Simulation summary

Task: estimate the DFT (LDA) result for polar orthorhombic (Pca21) HfO2 with Ba on 6.25% of the cation sites and compensating vacancies on 3.12% of the O sites ((111) film at -2% biaxial strain, one quasi-random Hf30Ba2O62 cell, uniform polarization reversal with oxygen crossing the cation planes, through Pbcm) (remark: the same calculation in r2SCAN+rVV10 missed its lab check; real films switch at far lower fields).
Answer: homogeneous-switching coercive field from the path's steepest slope, forward 17.2 MV/cm and intrinsic E$_{c}$ from the steepest slope of the path (backward) 20.3 MV/cm

Q: What does hybrid DFT (HSE06) give for substitutional Ta on an Hf site near the amorphous HfO$_{2}$/amorphous SiO$_{2}$ interface (distance to interface 2 = 0.1 Å, in a-HfO$_{2}$, O coordination number 7) (remark: one site in one model; includes a wider rearrangement of the stack; this method missed its lab check; includes rebonding)?
A: The ΔQ (+1/-1) is 18.4 amu^½ Å.

Task: estimate the hybrid DFT (HSE06) result for a H–W defect pair ($\mathrm{H_{i}}$–$\mathrm{W_{Hf}}$) in m-HfO$_{2}$ (charge +1, spin 1, about C1 symmetry, nucleus: Hf with 7 O at 2.04 to 2.25 Å, 3.36 Å from the atom with the most spin, the lower in isotropic coupling's size of 2 such) (remark: hardly checked against measurements for such a metal; the isotropic part lacks core polarization).
Answer: smallest-magnitude principal value of the ¹⁷⁷Hf hyperfine tensor 6.20 MHz, ¹⁷⁷Hf HFC principal value A$_{ii}$ (second largest in magnitude) 6.55 MHz and largest-magnitude principal value of the ¹⁷⁷Hf hyperfine tensor 7.18 MHz

Q: What does HSE06-D3(BJ)//r2SCAN+rVV10 give for the etch step (*Si)3SiI + HI(g) → (*Si)2SiI2 + *SiH (HI breaking the Si-Si back bond) on Si(111), with one H on each top Si atom (1.15 nm² cell) (remark: r2SCAN+rVV10 missed its lab check on barriers)?
A: The E(TS) − E(adsorbed reactants) is 2.17 eV, the transition-state energy minus the sum of the isolated reactant energies is 1.87 eV, the reverse barrier is 1.28 eV and the overall energy barrier (largest rise from any state to a later one) is 2.17 eV.

Q: What does r2SCAN+rVV10 give for yttrium-doped o-HfO$_{2}$ (Pbcn), dopant content 6.25% of cation sites, compensating oxygen-vacancy content 1.56% of oxygen sites (coherent with the (001) plane of the polar phase at -3% biaxial strain, in its own most stable orientation, one SQS supercell (Hf$_{30}$Y$_{2}$O$_{63}$)) (remark: not checked against measurements)?
A: The energy referenced to the polar Pca21 film is 26.0 meV per formula unit.

Task: estimate the PBEsol on rescaled r2SCAN geometries result for a free-standing 1.08 nm thick (001) film of Al3Zr in I4/mmm (D023 structure, 7 atomic layers, both faces Al-terminated and cut 2.14 Å above the next Al/Zr layer, 300 K, current along [010]) (remark: not checked against measurements).
Answer: ballistic conductance per unit width 7.99 G₀/nm, specific ballistic conductance G$_{b}$/A 0.577 ×10¹⁵ S/m², ballistic conductance per unit area relative to bulk 1.31 and bulk-normalized conductivity (CRTA, same τ as bulk) 1.17

Task: estimate the r2SCAN ΔSCF on HSE06 geometries result for an O atom (bonded to 1 O at 1.45 Å and 2 Ga at 2.00 to 2.15 Å; 3.5 Å from the defect's centre; 5.2 Å into the amorphous InGaZnO4 from the interface) at a Ga vacancy with added 2 H (charge +1; 2.1 Å into the amorphous InGaZnO4 from the interface) in a stack of amorphous InGaZnO$_{4}$ with an amorphous SiO$_{2}$ overlayer (remark: atoms' shifts narrowly missed their lab check; one small model of the interface; includes a wider rearrangement of the stack; an unsure alignment; atoms move off their sites).
Answer: O 1s chemical shift from the average binding energy in the bulk-like region of the amorphous InGaZnO$_{4}$ in the absence of the defect 2.70 eV

Q: What does TASK give for interstitial H near the interface of Si2N2O on Si(001) (1.3 Å into the Si from interface 2, bonded to 2 Si at charge +1, bonded to 1 Si at charge -1) (remark: one site in one model; a metastable level in HSE06; the same calculation in HSE06 missed its lab check)?
A: The +1/0 CTL with respect to the VBM of Si is 0.72 eV and the 0/-1 CTL with respect to the VBM of Si is 0.17 eV.

Q: What does B3LYP-D4/C-PCM give for the intermediate in the aqueous oxidation of the Si-C bond of Si(OH)F2-CH2SiH3 (a cluster model of SiC or SiCO) by H2O2 (3 further explicit waters, etchant at 1 mol/L, multistep oxidation; at this point: adduct)?
A: The Si–C(leaving group) distance is 1.863 Å.

Q: What does LAK ΔSCF on r2SCAN geometries give for a Ga atom (with a share of the trapped electrons; neighbours O at 1.90, 1.98, 2.03 and 2.18 Å; nearest metal Ga at 2.53 Å; 1.55 Å from the defect) at an O vacancy with one H 2.6 Å away (charge -1; as H on metal; the missing O was bonded to 3 Ga; the metals nearest to the vacant site are Ga at 1.4 Å, Ga at 1.6 Å, Ga at 2.2 Å, Ga at 3.4 Å and Zn at 3.4 Å) in amorphous gallium zinc oxide with an atomic Ga:Zn ratio of 2:1 (remark: not checked against measurements; a learned potential made the glass; metals trap two of the electrons; without the cell's charged background, about 0.2 eV higher per unit of positive charge)?
A: The ΔBE(Ga 2p) relative to the Ga mean in the defect-free film is -0.41 eV.

Q: What does HSE06 ΔSCF give for an O atom (bonded to 3 Zr at 2.02 to 2.09 Å; 2.3 Å from the defect's centre; 5.2 Å into the amorphous Hf0.5Zr0.5O2 from the interface) at an O vacancy (charge 0; 5.6 Å into the amorphous Hf0.5Zr0.5O2 from the interface) in a stack of amorphous SiO$_{2}$ with an amorphous Hf$_{0.5}$Zr$_{0.5}$O$_{2}$ overlayer (remark: atoms' shifts narrowly missed their lab check; one small model of the interface; includes a wider rearrangement of the stack)?
A: The O 1s core-level shift relative to the same atom in the defect-free structure is 0.03 eV.

Q: What does ωB97M-V/SMD//B3LYP-D4 give for the first intermediate in the aqueous cleavage of the Si-Ge bond of SiH(OH)2-GeH3 (a cluster model of SiGe) by F⁻ with NH4⁺ (3 further explicit waters, etchant at 1 mol/L, its parts already together, associative path; at this point: adduct)?
A: The Wiberg bond index of the Si–Ge bond to the leaving group is 0.88, the intrinsic atomic orbital (IAO) charge on the Si center is 1.31 e, the net atomic charge of the leaving Ge from IAO population analysis is 0.11 e and the Si–F Wiberg index for the newly created bond is 0.39.

Task: estimate the PBEsol + non-self-consistent spin-orbit coupling on rescaled r2SCAN geometries result for an isolated [110] wire in vacuum, 0.8 nm in diameter, of AlOs in Pm$\bar{3}$m (16 atoms per unit cell, composition Al$_{8}$Os$_{8}$) (remark: partly reconstructed from the ideal cut; functionals differ widely on its moments; its moments gain little, and may vanish with more k-points; run without spin, though it may be magnetic).
Answer: density of states at the Fermi level 0.754 states/(eV atom)

Q: What does DFT (PBEsol) give for the 8-formula-unit perovskite SrZrO$_{3}$ cell containing 1 In and 1 Ta in place of Zr atoms (zero-stress geometry in P$\bar{1}$, lowest-energy atomic arrangement found, axes chosen so that a$_{pc}$ ≤ b$_{pc}$ ≤ c$_{pc}$) (remark: the same calculation in PBEsol on the r2SCAN+rVV10 structure missed its lab check)?
A: The optical dielectric constant along the a axis is 4.62, the electronic dielectric constant ε$_{∞}$ along b is 4.65 and the high-frequency dielectric constant along c is 4.66.

Q: What does PBEsol ΔSCF on r2SCAN+rVV10 geometries give for a Cl atom (in Cl4W; bonded to W, and to 2 Ru of the surface; Cl-W 2.75 Å, Cl-surface Ru 2.52 Å) of reacted WCl6 (split into Cl4W (on O and Ru) and 2 × Cl (on Ru)) on Ru(0001)-(2×2) with 0.25 ML of O in hcp sites (coverage = 0.99/nm2) (remark: not checked against measurements; other products may be lower)?
A: The Cl 2p3/2 BE shift (after adding the work function of the surface without adsorbates, reference: Cl attached to W in WCl$_{6}$ vapor) is -1.80 eV.

Task: estimate the DFT (r2SCAN) result for a divacancy (V2) (VGe–VGe) in α-Ge (lowest-energy structure taken separately for each charge) (remark: the spin is unsure).
Answer: V$_{rel}$ (q = 0) -26.9 Å³, rate of change of formation energy with (001) in-plane biaxial tensile strain at charge 0 157 meV/%, strain derivative of the defect formation energy for uniaxial stress along [110] (tensile strain positive), charge state 0, minimum over defect orientations 23 meV/% and highest slope of formation energy vs. tensile strain among defect orientations, uniaxial stress along [110], charge 0 131 meV/%